Computed values

TiV3O8 (P1), Al substituting for V (site 1 of 3), 1 in 9 by r2SCAN meta-GGA (remark: doubtful: the average over energy may be far from the value at the Fermi level itself, and can even change the other way) → density of states within about 0.4 eV of the Fermi energy 0.185 states/eV per atom, spin polarization around the Fermi energy 98.79 %
tetragonal Ti2Pd9Ge (P4/mmm), lithium substitutional on palladium (site 3 of 4), site fraction 1/36 by r²SCAN+SOC → density of states within about 0.4 eV of the Fermi energy 0.355 states/eV per atom
tetragonal TiRh2Al (I4/mmm), neutral titanium-on-aluminum antisite, 32 atoms per supercell by r2SCAN meta-GGA → density of states within about 0.4 eV of the Fermi energy 0.531 states/eV per atom
D024 TiPd3 (P63/mmc), platinum substitutional on titanium (site 1 of 2), site fraction 1/12 by HSE06 hybrid DFT → density of states within about 0.4 eV of the Fermi energy 0.248 states/eV per atom
rhombohedral MgNi2AsO6 (R3), neutral magnesium self-interstitial, 40 atoms per supercell by HSE06 hybrid DFT → density of states within about 0.4 eV of the Fermi energy 0.097 states/eV per atom, spin polarization around the Fermi energy 100 %, total magnetic moment per cell 14 μB, highest spin moment of any atom 1.675 μB
rhombohedral PtPd3Al3Si (R3), gallium substitutional on platinum, site fraction 1/4 by r2SCAN meta-GGA → density of states within about 0.4 eV of the Fermi energy 0.258 states/eV per atom
monoclinic Y3Ru3Ga8 (C2/m) by HISS → density of states within about 0.4 eV of the Fermi energy 0.358 states/eV per atom
rhombohedral Mg2IrAl3 (R-3m), neutral hydrogen interstitial, 24 atoms per supercell by rev-vdW-DF2 → density of states within about 0.4 eV of the Fermi energy 0.338 states/eV per atom
trigonal BaMoWO6 (P312) by OFR2 → density of states within about 0.4 eV of the Fermi energy 0.312 states/eV per atom, spin polarization around the Fermi energy 91.06 %, highest spin moment of any atom 1.493 μB
Hf3V2Se10 (P-1), S substituting for Se (site 4 of 5), 1 in 20 by TASK (remark: doubtful: the cells may differ in a second way, such as a distortion that only some of them made, so their differences needn't come from the stated change) → density of states within about 0.4 eV of the Fermi energy 0.371 states/eV per atom, spin polarization around the Fermi energy 65.74 %, total magnetic moment per cell 4.327 μB, highest spin moment of any atom 1.797 μB
Ta4Rh3 (P6/mmm), neutral O interstitial, 28-atom cell by HSE06 hybrid DFT (remark: doubtful: the average over energy may be far from the value at the Fermi level itself, and can even change the other way) → density of states within about 0.4 eV of the Fermi energy 0.502 states/eV per atom
trigonal Hf3Zr2TiN6 (P-3m1) by r²SCAN+D3(BJ) → density of states within about 0.4 eV of the Fermi energy 0.317 states/eV per atom
trigonal In8N5As3 (P3m1) by OFR2 → density of states within about 0.4 eV of the Fermi energy 0.098 states/eV per atom
hexagonal CrCoGe (P63/mmc), silicon substitutional on germanium, site fraction 1/12 by TM → density of states within about 0.4 eV of the Fermi energy 0.762 states/eV per atom, spin polarization around the Fermi energy 1.24 %, total magnetic moment per cell 35.29 μB, highest spin moment of any atom 2.462 μB
tetragonal BaRuRhP2 (I-4m2), neutral ruthenium vacancy, 25 atoms per supercell by HSE06 hybrid DFT → density of states within about 0.4 eV of the Fermi energy 0.310 states/eV per atom
tetragonal ScCu4ZnAl2 (P4/mmm), tin substitutional on aluminum (8-fold site), site fraction 1/8 by DFT (PBEsol) → density of states within about 0.4 eV of the Fermi energy 0.377 states/eV per atom
monoclinic SnSi7 (P21/m), indium substitutional on tin, site fraction 1/8 by r2SCAN meta-GGA → density of states within about 0.4 eV of the Fermi energy 0.132 states/eV per atom
trigonal NbW3Se6Te2 (P3m1) by rVV10 → density of states within about 0.4 eV of the Fermi energy 0.288 states/eV per atom
Y4RuIr2 (R-3m), neutral Y-on-Ir antisite, 28-atom cell by HSE06 hybrid DFT → density of states within about 0.4 eV of the Fermi energy 0.486 states/eV per atom
rhombohedral ScZr4Se8 (R-3m), neutral argon interstitial, 26 atoms per supercell by HSE06 hybrid DFT → density of states within about 0.4 eV of the Fermi energy 0.329 states/eV per atom
cubic Nb6VAl (Pm-3) by DFT (PBEsol) → density of states within about 0.4 eV of the Fermi energy 1.044 states/eV per atom
In4N2PAs (R3m), C substituting for N (site 2 of 2), 1 in 8 by r²SCAN+SOC → density of states within about 0.4 eV of the Fermi energy 0.109 states/eV per atom
tetragonal Ti2SiAs3 (P-4m2), neutral oxygen interstitial, 24 atoms per supercell by r²SCAN-L → density of states within about 0.4 eV of the Fermi energy 0.343 states/eV per atom
orthorhombic Ni3Ag3Sn2 (Pmm2) by DFT (PBEsol) → density of states within about 0.4 eV of the Fermi energy 0.609 states/eV per atom